Calculated properties

ZnAgSc₂ in Fm3̄m, neutral v(Zn) defect, Zn-rich / r2SCAN meta-GGA / formation enthalpy 1.66 eV
A15 Nb3Pt in Pm-3n, neutral Nb vacancy, Nb-rich / r2SCAN meta-GGA / formation enthalpy 2.31 eV
Au₃CuSc₄ in Im3̄m, neutral v(Cu) defect, Cu-rich / r2SCAN meta-GGA / formation enthalpy 0.86 eV
MgZn4Al10O20 in R3m, neutral O vacancy, O-rich / r2SCAN meta-GGA / formation enthalpy 5.46 eV
tri-alpha-PbO2-type zinc tantalate, neutral v(O) defect, O-rich / r2SCAN meta-GGA / formation enthalpy 5.36 eV
Nb₃BiAgNa₁₁O₁₆ in Cm, neutral v(O) defect, O-rich / r2SCANh / formation enthalpy 2.09 eV
SnZr₂N in P6₃/mmc, neutral v(N) defect, N-rich / r2SCAN meta-GGA / formation enthalpy 3.75 eV
Ag₂SiAs₂ in I4̄2d, neutral v(Ag) defect, Ag-rich / r2SCAN+rVV10 / formation enthalpy 0.23 eV